Computed values

## amorphous HfO₂ with 6.7×10¹⁴ OH/cm², diethyl sulfide adsorbed, 1.19 nm² of surface per supercell
r2SCAN+rVV10 results
remark: one patch of a glass that a learned potential made
closest approach of the molecule's S to any surface Hf atom: 2.90 Å
net Bader charge of the adsorbed molecule: 0.05 e